Simulation summary

hydrogen-passivated Ge(100)-2×1 surface with one hydrogen atom on each dimer atom, etch step (*Ge)2(*GeH)GeH + H2O(g) → (*Ge)2GeH(OH) + *GeH2 (H2O breaking the Ge-Ge dimer bond), periodic slab with a lateral area of 1.28 nm² by r²SCAN+rVV10 (remark: not checked against measurements) -> adsorption energy before reaction (negative if bound) -0.26 eV
Ir(111) (clean), band of the C-H stretch of CH bonded to two C and Ru (5 modes per cell) at the reacting site after the step RuCp2 → Ru(C5H5)* + C5H5*, lateral cell size 1.0 nm² by rev-vdW-DF2 (remark: the product may have lower forms) -> mean length of the stretching bonds 1.089 Å
Br-passivated 2×1 Si(100) surface with each dimer atom capped by a single Br, one impact of a neutral 25 eV He atom, incident along the surface normal, aim point 0.1 Å from the topmost Si, trajectory 0.77 Å from Br (2.1 Å above the top) and 0.10 Å from a top Si, T = 0 K, depth measured down from the topmost host atom (negative above) by r²SCAN molecular dynamics (remark: one trajectory, not a mean) -> gain in potential energy (at 11.2 fs) 3.50 eV, gain in potential energy (at 13.3 fs) 4.53 eV, gain in potential energy (at 35.7 fs) 4.33 eV, gain in potential energy (at 57.4 fs) 4.49 eV, gain in potential energy (at 82.3 fs) 5.41 eV, gain in potential energy (at 103.3 fs) 4.20 eV
CuZn [Pm-3m], cleavage on the (100) plane, cut between atomic planes 1.46 Å apart, with Zn outermost on one side and Cu on the other by RPBE on rescaled r²SCAN geometries (remark: not checked against measurements) -> relaxed work of separation (both faces together, in the 1×1 cell) 2.30 J/m², rigid work of separation (both faces together, unrelaxed) 2.35 J/m², peak traction (in rigid separation, estimated at r2SCAN's peak opening) 14.0 GPa
Bi_2 cluster on the clean MgO(100) surface, lowest-energy isomer identified, without surface reaction by HSE06+D3(BJ)//r²SCAN+rVV10 (remark: the same calculation in r2SCAN+rVV10 missed its lab check) -> binding energy per atom against isolated adatoms (positive if bound) 1.02 eV, energy to detach one atom as an isolated adatom 2.05 eV, binding energy per atom against free atoms (positive if bound) 1.72 eV
amorphous Ga-Zn-O with Ga:Zn = 1:2, Zn atom (bonded to 4 O; 3.29 Å from the defect) at an O vacancy holding one H (charge +1; as H on metal; the missing O was bonded to 3 Ga; nearest metals Ga at 1.8 Å, Ga at 1.9 Å, Ga at 2.5 Å, Zn at 3.4 Å and Zn at 3.6 Å) by HSE06 on r²SCAN geometries (remark: such values missed their lab check; a learned potential made the glass; includes a lasting rearrangement of the glass) -> quadrupole coupling C_Q of ⁶⁷Zn -17.2 MHz
In_i in amorphous CaMgSi$_{2}$O$_{6}$, averaged over the lowest-energy site in each cell by HSE06 on r²SCAN geometries (remark: not checked against measurements; a learned potential made the glass) -> transition level above valence band (+3/+1) 2.94 eV, transition level above valence band (+1/0) 4.89 eV
hexagonal La$_{2}$O$_{3}$, aluminum-zirconium pair (AlLa–ZrLa), charge +1, atom: Al with 4 O at 1.77 to 1.81 Å, part of the defect by r²SCAN ΔSCF (remark: such values missed their lab check, which had only other elements) -> core-level Al 2p binding-energy shift (relative to Al on La's site at charge 0) 0.02 eV, initial-state part of the Al 2p shift (relative to Al on La's site at charge 0) 0.01 eV, final-state (screening) part of the Al 2p shift (relative to Al on La's site at charge 0) 0.01 eV
single silver solute atom on a substitutional site 3.0 Å below the (100) surface of molybdenum by rev-vdW-DF2 -> height of Ag above the clean surface's top atoms -3.05 Å, displacement of Ag from the lattice site 0.03 Å, distance from Ag to the nearest Mo 2.75 Å, Bader charge of Ag -0.55 e, largest displacement of a host atom 0.18 Å
m-HfO$_{2}$, niobium-fluorine pair (Nb$_{\mathrm{Hf}}$–F$_{\mathrm{i}}$), charge -2, spin 1, about C1 symmetry, nucleus: O with 2 Hf at 2.00 to 2.01 Å and 1 Nb at 2.09 Å, 2.09 Å from the atom with the most spin by DD-PBE0 on HSE06 geometries (remark: the sign means little, as η is near 1) -> quadrupole coupling eQVzz/h of ¹⁷O 1.78 MHz
HfZrO4 [Pc], C on O's site next to Mg on Hf's site, polar orthorhombic phase, Hf and Zr in alternate (001) planes, charge -1, at a 3-fold site of O, C1 symmetry, local vibrational mode: the only one, mainly a stretch of O-C by PBEsol at r²SCAN's lattice (remark: its lab check passed, but had no case like this) -> harmonic wavenumber 1049 cm-1
single Nb adatom on a free-standing pristine 1T-HfSe$_{2}$ monolayer, at the saddle point for penetration through the sheet by r²SCAN+rVV10 (remark: the spin state depends on the k-mesh) -> Hirshfeld moment of Nb 0.13 μB, net spin moment 1 μB
2H-AlN, lithium-zinc pair (LiAl–ZnAl), charge -1, spin 1, about Cs symmetry, nucleus: N with 2 Al at 1.86 Å, 1 Zn at 1.98 Å and 1 Li at 2.15 Å, 3.49 Å from the atom with the most spin by r²SCAN on HSE06 geometries -> quadrupole coupling eQVzz/h of ¹⁴N 4.94 MHz, net spin on the atom (in its Voronoi cell) 0.688 electrons
amorphous In-Ga-Zn oxide (In:Ga:Zn = 5:1:6), O atom (bonded to 1 Ga and 2 Zn; 3.52 Å from the defect) at interstitial H (charge +1; as a hydroxyl; nearest metals Zn at 2.5 Å, Zn at 2.5 Å, Zn at 2.5 Å, Zn at 2.6 Å and Zn at 2.8 Å) by r²SCAN (remark: such values missed their lab check; a learned potential made the glass; includes a lasting rearrangement of the glass) -> quadrupole coupling C_Q of ¹⁷O 5.33 MHz, field-gradient asymmetry η 0.24
In-Ga-Zn oxide (amorphous, 2:3:1 metal atomic ratio), O atom (bonded to 3 In and 1 Zn; 3.01 Å from the defect) at interstitial H (charge -1; as a hydroxyl; nearest metals Zn at 2.4 Å, In at 2.5 Å, In at 2.5 Å, Ga at 2.7 Å and Ga at 2.7 Å) by LAK on r²SCAN geometries (remark: such values missed their lab check; a learned potential made the glass; metals trap two of the electrons, and in HSE06 such forms are almost never as stable as charge +1) -> quadrupole coupling C_Q of ¹⁷O -3.18 MHz
In-Ga-Zn oxide (amorphous, 2:1:1 metal atomic ratio), O atom (bonded to 2 In and 1 Ga; 3.47 Å from the defect) at an O vacancy with one H 2.1 Å away (charge -1; as H on metal; the missing O was bonded to 2 In and 1 Ga; the metals nearest to the vacant site are Ga at 1.5 Å, In at 1.7 Å, In at 2.3 Å, Ga at 3.8 Å and In at 3.9 Å) by r²SCAN (remark: not checked against measurements; a learned potential made the glass; metals trap two of the electrons, and in HSE06 such forms are almost never as stable as charge +1; without the cell's charged background, about 0.2 eV higher per unit of positive charge; with the core hole its sign may differ) -> initial-state O 1s binding-energy shift (relative to its element's mean in the defect-free film) -0.06 eV, initial-state O 1s binding-energy shift (relative to the same atom without the defect) 0.05 eV